r²SCAN run on Ce₃Ni₂Si₈ in Cmmm finished: ⟨q_Bader⟩(Ce) = 1.46 e, ⟨q_Bader⟩(Ni) = -0.76 e, ⟨q_Bader⟩(Si) = -0.36 e
r²SCAN run on ScMnSb2 in P4/nmm finished: 5p orbital population per Sb atom (occupied states) = 3.8, centroid of the occupied Sb 5p PDOS (E_F = 0) = -3.46 eV
r²SCAN run on LaCrSi₂ in Cmcm finished: density of electronic states at ε_F = 0.37 per eV per atom
r²SCAN run on Sr₂Pt₃AgSi₄ in P4̄m2 finished: ε″ (interband, 3 eV) = 6.8, ε″ (interband, 5 eV) = 6.5
r2SCAN+rVV10 run on C5H3CdN5O2 in P21/c finished: m*_h,∥c = 3.8 m₀, m_h* along b = 8.9 m₀, hole effective mass perpendicular to the bc plane = 36 m₀
r²SCAN run on YPd₇Te₂ in I4/mmm finished: single-crystal elastic constant C11 = 138 GPa, single-crystal elastic constant C12 = 111 GPa, single-crystal elastic constant C13 = 113 GPa, single-crystal elastic constant C33 = 150 GPa, single-crystal elastic constant C44 = 52.5 GPa, single-crystal elastic constant C66 = 33.3 GPa
r²SCAN run on Nb₂Rh₂InSb in I4̄2d finished: computed minimum direct band gap with spin-orbit coupling = 0.44 eV
r²SCAN run on CaMnPdAs₂ in I4̄m2 finished: ε″ (interband, 0.5 eV) = 16, ε″ (interband, 0.75 eV) = 17, ε″ (interband, 1 eV) = 26, ε″ (interband, 1.25 eV) = 22, ε″ (interband, 1.5 eV) = 18, ε″ (interband, 2 eV) = 11